Calculated properties

monoclinic HfO2 (P21/c), Te on O's site, on the O site with 3 Hf neighbours at a mean 2.08 Å, net spin 1 μB at charge +1 and 0 μB at charge 0 by HISS (remark: it has rearranged away from the named sites; one charge is never the lowest (negative U); the host also self-traps holes; such barriers missed their lab check, and real ones can be far lower) -> activation barrier for capture of a hole at charge 0, Marcus model 0.94 eV